GeSiC in P3m1
functional: PBEsol
electronic density of states near the Fermi level (within about 0.2 eV): 0.185 states/eV per atom

VCoSi(100) surface in Pnma, t_film = 8.8 Å
functional: MS2
electronic density of states near the Fermi level (within about 0.2 eV): 0.637 states/eV per atom

4H-Ag in P63/mmc, (10-10) surface, 4.9 Å film
functional: PBEsol
electronic density of states near the Fermi level (within about 0.2 eV): 0.265 states/eV per atom

rock-salt ScSe in Fm-3m, (001) surface, 13.5 Å film
functional: rSCAN
electronic density of states near the Fermi level (within about 0.2 eV): 0.559 states/eV per atom

TiSi(100) surface in Cmmm, t_film = 5.4 Å
functional: LDA
remark: doubtful
electronic density of states near the Fermi level (within about 0.2 eV): 0.893 states/eV per atom

ordered W0.5Mo0.5 in Cmmm
functional: PBEsol
electronic density of states near the Fermi level (within about 0.2 eV): 0.534 states/eV per atom
mean Fermi velocity ⟨vF⟩: 7.764 10⁵ m/s

AuPdSn2 in P-3m1, (11-20) surface, 6.3 Å film
functional: LDA
electronic density of states near the Fermi level (within about 0.2 eV): 0.454 states/eV per atom

CsCl-type RuZr
functional: PBEsol
electronic density of states near the Fermi level (within about 0.2 eV): 0.310 states/eV per atom

ZrSeTe in P3m1, atomically thin sheet, 1 monolayer
functional: r2SCAN
electronic density of states near the Fermi level (within about 0.2 eV): 0.181 states/eV per atom

NiAs2(110) surface in Fm-3m, t_film = 8.3 Å
functional: LDA
electronic density of states near the Fermi level (within about 0.2 eV): 0.455 states/eV per atom

ordered Ta0.25Nb0.75Ru(010) surface in Cmmm, t_film = 5.9 Å
functional: PBEsol
remark: doubtful
electronic density of states near the Fermi level (within about 0.2 eV): 1.116 states/eV per atom

ordered Ta0.5Nb0.5C(10-10) surface in P-3m1, t_film = 16.2 Å
functional: r2SCAN+SOC
remark: doubtful
electronic density of states near the Fermi level (within about 0.2 eV): 0.402 states/eV per atom

HfNbAlC(10-10) surface in P-3m1, t_film = 8.3 Å
functional: r2SCAN
electronic density of states near the Fermi level (within about 0.2 eV): 0.551 states/eV per atom

HfNbS4 in P2/m
functional: PBE+D3(BJ)
electronic density of states near the Fermi level (within about 0.2 eV): 0.381 states/eV per atom

Ni in Fm-3m, (111) surface, 22.3 Å film
functional: PBE
electronic density of states near the Fermi level (within about 0.2 eV): 1.757 states/eV per atom
DOS spin polarization near EF: -80.30 %
maximum site-projected spin moment: 0.670 μ_B

PdTeSe(11-20) surface in P3m1, t_film = 3.9 Å
functional: PBEsol
remark: doubtful
electronic density of states near the Fermi level (within about 0.2 eV): 0.340 states/eV per atom

PtGe4 in P4/nbm, (101) surface, 7.6 Å film
functional: AM05
electronic density of states near the Fermi level (within about 0.2 eV): 0.299 states/eV per atom

TaSe2 in P63/mmc
functional: optB88-vdW
electronic density of states near the Fermi level (within about 0.2 eV): 0.825 states/eV per atom

CaGe(001) surface in Cmcm, t_film = 3.9 Å
functional: LDA
electronic density of states near the Fermi level (within about 0.2 eV): 1.150 states/eV per atom

MnS(110) surface in Fm-3m, t_film = 5.1 Å
functional: PBEsol
electronic density of states near the Fermi level (within about 0.2 eV): 0.801 states/eV per atom
DOS spin polarization near EF: -46.91 %
maximum site-projected spin moment: 3.569 μ_B

Au3AgIn(11-20) surface in P3m1, t_film = 6.9 Å
functional: PBEsol
electronic density of states near the Fermi level (within about 0.2 eV): 0.403 states/eV per atom

TaMo3Se8 in Cm, atomically thin sheet, 1 monolayer
functional: LDA
electronic density of states near the Fermi level (within about 0.2 eV): 0.419 states/eV per atom

FeNiB2(100) surface in Pmn21, t_film = 9.2 Å
functional: PBE
remark: doubtful
electronic density of states near the Fermi level (within about 0.2 eV): 0.491 states/eV per atom

ZrSi2 in Cmcm
functional: r2SCAN
electronic density of states near the Fermi level (within about 0.2 eV): 0.197 states/eV per atom